Computed values

- InGaZnO4 with an amorphous structure, Zn atom (with a share of the trapped electrons; neighbours O at 2.02, 2.04 and 2.05 Å; nearest metal In at 2.52 Å; 3.48 Å from the defect) at interstitial H (charge -1; as a hydroxyl; nearest metals Zn at 2.6 Å, Ga at 2.7 Å, In at 2.7 Å, Zn at 2.8 Å and Ga at 2.8 Å): LAK ΔSCF on r²SCAN geometries (remark: not checked against measurements; a learned potential made the glass; metals trap two of the electrons, and in HSE06 such forms are almost never as stable as charge +1; without the cell's charged background, about 0.2 eV higher per unit of positive charge) XPS chemical shift ΔE_b of the Zn 2p level relative to its mean in the defect-free film 0.20 eV